| Compound | Case | Theory | Remark | Result |
|---|---|---|---|---|
| solid Cu2(iPr-amd)2 | molecular crystal, space group C2/c, 4 formula units per primitive cell | r2SCAN+rVV10//rev-vdW-DF2 | the same calculation in rev-vdW-DF2 missed its lab check on differences between like compounds; melting and decomposition are ignored; a very soft mode may overstate the entropy and pressure | decadic logarithm of the saturation pressure p_sat in Pa at 150 °C -0.4 |
| solid Fe(C10H14O2)(CO)3 (C10H14O2 has SMILES CC(=O)OC1=CC(C)(C)CC=C1) | molecular crystal, SG P1̄, 2 f.u./primitive cell | r2SCAN+rVV10//rev-vdW-DF2 | the same calculation in rev-vdW-DF2 missed its lab check on differences between like compounds; melting and decomposition are ignored | decadic logarithm of the saturation pressure p_sat in Pa at 25 °C -2.3; decadic logarithm of the saturation pressure p_sat in Pa at 75 °C 0.4; decadic logarithm of the saturation pressure p_sat in Pa at 125 °C 2.5; T_subl at p_sat = 1 Torr 388 K |
| solid Ca(C14H23)2(thf) (C14H23 has SMILES CC(C)c1cc(C(C)C)c(C(C)C)[cH-]1) | molecular crystal, space group C2/c, Z = 2 in the primitive cell, hypothetical structure based on the Sr analogue | rev-vdW-DF2 | this method missed its lab check on differences between like compounds; melting and decomposition are ignored; this method overstates metal-organics' vapor pressures, on average over tenfold; this functional's sublimation energies depend on the pseudopotentials | decadic logarithm of the saturation pressure p_sat in Pa at 25 °C -11.0; decadic logarithm of the saturation pressure p_sat in Pa at 200 °C 0.1; decadic logarithm of the saturation pressure p_sat in Pa at 250 °C 1.8; decadic logarithm of the saturation pressure p_sat in Pa at 300 °C 3.3; T_subl at p_sat = 1 Torr 533 K |
| crystal of Cr(C₄H₆)(CO)₄ (C₄H₆, SMILES C=CC=C) | molecular crystal, SG P1̄, 2 f.u./primitive cell | PBE0-D4//rev-vdW-DF2 | the same calculation in rev-vdW-DF2 missed its lab check on differences between like compounds; melting and decomposition are ignored; this method overstates metal-organics' vapor pressures, on average over tenfold | decadic logarithm of the saturation pressure p_sat in Pa at -25 °C -0.2; decadic logarithm of the saturation pressure p_sat in Pa at 25 °C 2.4; decadic logarithm of the saturation pressure p_sat in Pa at 75 °C 4.3; T_subl at p_sat = 1 Torr 291 K |
| solid-phase Se₂Cl₂ | molecular crystal, SG P21/c, 4 f.u./primitive cell | PBE0-D4//rev-vdW-DF2 | the same calculation in rev-vdW-DF2 missed its lab check on differences between like compounds; melting and decomposition are ignored; the crystal's bond lengths may be wrong, to judge by measurements | decadic logarithm of the saturation pressure p_sat in Pa at -25 °C 0.8; decadic logarithm of the saturation pressure p_sat in Pa at 25 °C 3.1; decadic logarithm of the saturation pressure p_sat in Pa at 75 °C 4.7; T_subl at p_sat = 1 Torr 275 K |
| solid Os(C9H12)(C6H10)(CO) (C9H12 has SMILES C1=CC2CC=CC(C1)C2, C6H10 has SMILES C=C(C)C(=C)C) | molecular crystal, space group P1̄, Z = 2 in the primitive cell, hypothetical structure based on the Ru analogue | r2SCAN+rVV10//rev-vdW-DF2 | the same calculation in rev-vdW-DF2 missed its lab check on differences between like compounds; melting and decomposition are ignored | decadic logarithm of the saturation pressure p_sat in Pa at 25 °C -3.8; decadic logarithm of the saturation pressure p_sat in Pa at 75 °C -1.0; decadic logarithm of the saturation pressure p_sat in Pa at 125 °C 1.1; decadic logarithm of the saturation pressure p_sat in Pa at 175 °C 2.8; T_subl at p_sat = 1 Torr 427 K |
| solid C3H6NSb (SMILES [CH3][Sb]([CH3])[C]#N) | molecular crystal, SG C2/c, 4 f.u./primitive cell | r2SCAN+rVV10//rev-vdW-DF2 | the same calculation in rev-vdW-DF2 missed its lab check on differences between like compounds; melting and decomposition are ignored | decadic logarithm of the saturation pressure p_sat in Pa at 25 °C -0.2; decadic logarithm of the saturation pressure p_sat in Pa at 75 °C 1.9; decadic logarithm of the saturation pressure p_sat in Pa at 125 °C 3.5; T_subl at p_sat = 1 Torr 354 K |
| solid Zn(hmds)2 | molecular crystal, SG P21/c, 4 f.u./primitive cell | PBE0-D4//rev-vdW-DF2 | the same calculation in rev-vdW-DF2 missed its lab check on differences between like compounds; melting and decomposition are ignored; this method overstates metal-organics' vapor pressures, on average over tenfold; a very soft mode may overstate the entropy and pressure | decadic logarithm of the saturation pressure p_sat in Pa at 25 °C 1.3 |